First-principles data

With PBEsol, we obtain for F at the Σ13 (431)[-111] symmetric tilt grain boundary in bcc Mo (one solute atom per 1.01 nm²) (remark: the same calculation in r2SCAN missed its lab check) a segregation energy at the preferred site with respect to the substitutional position in bulk Mo (negative = exothermic) of -2.28 eV.